Computed values

Within DFT (PBEsol), the $\mathrm{N_{S}}$[0] defect in Sc$_4$SnN$_2$S [P$\bar{6}$m2, no. 187] (32 atoms/cell) is found to have a N(E) within ~0.4 eV of E$_F$ of 0.339 states/eV per atom.
The $\mathrm{Si_{i}}$[0] defect in Mg$_3$Y$_3$PtSi$_2$ [P$\bar{6}$2m, no. 189] (27 atoms/cell) was studied in DFT (r2SCAN), where its N(E) within ~0.4 eV of E$_F$ equals 0.348 states/eV per atom.
A neutral Fe-on-Ga antisite (next to 4 Fe, 9 Ga and 1 Sc) in ScFe5Ga7 [Imm2] (26-atom cell) was studied in DFT (PBEsol) (remark: doubtful: it relaxed to a cell whose proportions differ from the given one's by over 8%), where its N(E) within ~0.4 eV of E$_F$ equals 0.651 states/eV per atom, its spin polarisation near the Fermi level equals -18.49 %, its total spin magnetic moment of the cell equals 18.82 μB and its maximum spin magnetic moment on a single atom equals 2.491 μB.
A neutral Pd antisite on the Si site (next to 1 Ir, 4 Ni and 4 Pd) in IrPdNi2Si2 [P4mm] (24-site supercell) was studied in mTASK, where its N(E) within ~0.4 eV of E$_F$ equals 0.584 states/eV per atom.